Calculated properties

formula  case  functional  remark  lower limit of log10 of the uptake rate on NiAl(110) over that on SiO2 at 150 °C  lower limit of log10 of the uptake rate on NiAl(110) over that on SiO2 at 250 °C  lower limit of log10 of the uptake rate on NiAl(110) over that on SiO2 at 350 °C  upper limit of log10 of the uptake rate on NiAl(110) over that on SiO2 at 150 °C  upper limit of log10 of the uptake rate on NiAl(110) over that on SiO2 at 250 °C  upper limit of log10 of the uptake rate on NiAl(110) over that on SiO2 at 350 °C
bare NiAl(110) against amorphous SiO2 terminated by 4.1 OH per nm²  initial uptake of HfCl4 after the inhibitor aniline (100 Pa; a layer with a one-molecule gap in each cell wherever it stays), precursor at 10 Pa  transition-state theory on rev-vdW-DF2//r²SCAN+rVV10 (no better than guessing on published processes)  this method missed its lab check on sticking probabilities; first steps on ideal surfaces, not a film's selectivity; one patch of a glass that a learned potential made; the limits are for a further step that takes 1 s or no time; the slab has a lower form; this approach missed its lab check on selectivity; uptake on NiAl(110) is rough  -12.6  -7.3  -8.1  -4.1  0.4  1.0